| compound | case | method | remark | result |
|---|---|---|---|---|
| Cd adatom on substrate-free graphene with a V<sub>2</sub> (divacancy) defect | - | HSE06+rVV10 on r²SCAN+rVV10 geometries | not checked against measurements | through-sheet diffusion barrier from the deepest site 2.22 eV |
| (110) face of bare tungsten | ordered monolayer of the thiol C10H5F17S (R-SH → RS* + ½ H2, R = 1H,1H,2H,2H-perfluorodecyl), packing density 2.36 molecules/nm², 1 per supercell | rev-vdW-DF2 | this kind of calculation missed its lab check; such tilts were far too large | tail-group tilt (from surface normal) 55 ° |